Simulation summary

In4AsPSb2 [Cm] by BEEF-vdW → shear modulus (VRH average) 21.56 GPa, Young's modulus E in the Hill approximation 54.97 GPa, highest phonon frequency at q = 0 for the cell used in the calculation 278.5 1/cm, Poisson's ratio (Hill) 0.275, empirical-model Hv 3.255 GPa, speed of sound (longitudinal, polycrystalline) 3.678 km/s
pseudocubic P4Si3 [P-43m, no. 215] by PBEsol → shear modulus (VRH average) 56.05 GPa, Young's modulus E in the Hill approximation 134.3 GPa, C11 127.9 GPa, C12 47.42 GPa, C44 70.00 GPa
BaCu2O4 (barium copper oxide) [I41/a, no. 88] by PBEsol → shear modulus (VRH average) 31.66 GPa, Young's modulus E in the Hill approximation 86.88 GPa, C11 141.3 GPa, C12 78.16 GPa, C13 90.69 GPa
MgSe2 (magnesium selenide) [Pnnm, no. 58] by PBEsol → shear modulus (VRH average) 22.86 GPa, Young's modulus E in the Hill approximation 59.97 GPa, Poisson's ratio (Hill) 0.312, speed of sound (longitudinal, polycrystalline) 4.344 km/s, aggregate shear-wave velocity VS 2.273 km/s
Al4GeLi4Si3 [P-43m, no. 215] by PET-OMAD-S (machine-learned potential) → shear modulus (VRH average) 49.19 GPa, Young's modulus E in the Hill approximation 117.4 GPa, highest phonon frequency at q = 0 for the cell used in the calculation 401.0 1/cm, energy of mixing ΔE_mix (reference states: LiAlGe and LiAlSi, both in space group F-43m) -0.190 meV per atom, Poisson's ratio (Hill) 0.193, speed of sound (longitudinal, polycrystalline) 7.415 km/s
AgAlSnTe4 (silver aluminum tin telluride) [I-4, no. 82] by PET-OMat-S+D3(BJ) (machine-learned potential) → shear modulus (VRH average) 13.36 GPa, Young's modulus E in the Hill approximation 34.78 GPa, C11 40.48 GPa, C12 19.71 GPa, C13 26.19 GPa, C33 37.52 GPa
B2LuO6Sc [R-3, no. 148] by PBEsol → shear modulus (VRH average) 72.73 GPa, Young's modulus E in the Hill approximation 190.1 GPa, highest phonon frequency at q = 0 for the cell used in the calculation 1224 1/cm, energy of mixing ΔE_mix (reference states: LuBO3 and ScBO3, both in space group R-3c) -2.017 meV per atom, Poisson's ratio (Hill) 0.307, speed of sound (longitudinal, polycrystalline) 7.021 km/s
In3BP4 [Amm2] by PET-MAD-S 1.6 (machine-learned potential) → shear modulus (VRH average) 34.67 GPa, Young's modulus E in the Hill approximation 90.26 GPa, Poisson's ratio (Hill) 0.302, empirical-model Hv 5.235 GPa, speed of sound (longitudinal, polycrystalline) 5.172 km/s, aggregate shear-wave velocity VS 2.755 km/s